At the r²SCAN level, C15 Rh₂Y (remark: doubtful: the k-mesh, or the interpolation on it, may be too coarse) shows a N(E) within ~0.2 eV of EF of 0.519 states/eV per atom.

At the PBE level, VNbCSi [R3m] shows a N(E) within ~0.2 eV of EF of 0.922 states/eV per atom and an average Fermi velocity of 3.355 10⁵ m/s.

According to PBE, Ag6SnSb [Pmm2] has a N(E) within ~0.2 eV of EF of 0.248 states/eV per atom.